monoclinic TaWRu4Ag2 (space group C2/m, no. 12) was studied in DFT (r2SCAN), where its volumetric mass density equals 13.71 g/cm3, its mean nearest-neighbor separation equals 2.716 Å, its a equals 9.694 Å, its unit-cell parameter b equals 5.456 Å, its c equals 5.432 Å and its lattice parameter β (conventional cell) equals 123.9 deg.